Simulation summary

Rh(PF$_3$)$_3$ on Al/Rh-terminated RhAl(110)
functional: rev-vdW-DF2
shortest Rh–Al bond length between adsorbate and surface: 2.53 Å
minimum Rh-Rh bond length between adsorbate and surface: 3.00 Å
longest intra-adsorbate Rh-P bond length: 2.24 Å
longest intra-adsorbate F-P bond length: 1.59 Å